Simulation summary

| Formula | Symmetry | System | Theory | Remark | Result |
|---|---|---|---|---|---|
| (101̄0)-oriented hexagonal EuHgPb surface | P6₃mc | 8.6 Å thin film | hybrid DFT (HSE06) | - | magnetic moment 2.39 μB/atom |
| Cs2Cd2SnTe4 | C2/m | (010) surface, 7.0 Å film | DFT (r2SCAN) | - | surface formation energy 0.33 J/m² |
| (001)-oriented orthorhombic GeNiTa surface | Pnma | 3.6 Å thin film | hybrid DFT (HSE06) | - | calculated E_gap 0.00 eV |
| Au₄Ba₃ | - | (010) surface slab, t ≈ 12 Å, outermost Au atoms replaced with Cu | DFT (r2SCAN) | - | E_vac − E_F 2.46 eV |
| orthorhombic Al₄CO₄ | Cmc2₁ | platinum at the aluminum position (Pt_Al) (site 1 of 3), 1 in every 24 substituted | evGW@r2SCAN | - | calculated E_gap (HOMO-LUMO) 3.131 eV |
| B20 NiSi | P2₁3 | magnesium at the nickel position (Mg_Ni), 1 in every 16 substituted | DFT (r2SCAN) | - | N(E) within ~0.4 eV of E_F 0.374 states/eV per atom |
| triclinic AgAu₃Ta₈ | P1 | - | DFT (r2SCAN) | - | N(E) within ~0.4 eV of E_F 0.756 states/eV per atom; mixing energy relative to Ta₂Au and Ta₂Ag in the C2/m structure -1.785 meV per atom |
| CdInSbSe | R3m | Zn substituting for Cd, 1 in 7 | r2SCAN+SOC | - | calculated E_gap (HOMO-LUMO) 0.000 eV |
| orthorhombic B₄La₃ | Immm | neutral boron vacancy (V_B) (site 1 of 2), supercell of 35 atoms | HISS | - | N(E) within ~0.4 eV of E_F 0.512 states/eV per atom |
| 3R-NbSe2 | R3m | Ta substituting for Nb, 8.33% Ta | DFT-LDA | doubtful: the cells may differ in a second way, such as a distortion that only some of them made, so their differences needn't come from the stated change | N(E) within ~0.4 eV of E_F 0.678 states/eV per atom |
| (001)-oriented monoclinic Ba₂SnTe₃ surface | C2/c | 13.6 Å thin film | WC | - | CBM depth below vacuum 2.05 eV |
| tetragonal AgPdZr₄ | P4/mmm | neutral zirconium vacancy (V_Zr) (12-fold site), 24-atom host supercell, chemical potentials taken from the elemental phases | r2SCAN+SOC | doubtful: it includes the strain energy of another functional's geometry | formation enthalpy 3.04 eV |
| cubic AlFeMn₂ | F4̄3m | neutral aluminum antisite on the manganese site (Al_Mn) (next to 4 Fe and 4 Mn), 32-atom host supercell, chemical potentials taken from the elemental phases | DFT (PBEsol) | doubtful | formation enthalpy -0.50 eV |
| Er₂O₇Sn₂ pyrochlore | - | nitrogen at the oxygen position (N_O) (next to 4 Er), 1 in every 28 substituted | AK13 | - | calculated E_gap (HOMO-LUMO) 1.049 eV |
| cubic CrCs₂F₆Na | Fm3̄m | - | hybrid DFT (HSE06) | - | highest spin magnetic moment among all atomic sites 2.596 Bohr magnetons |
| (100)-oriented monoclinic As₂GaIn₃Sb₂ surface | C2/m | 13.4 Å thin film | DFT (PBEsol) | - | surface formation energy 0.50 J/m² |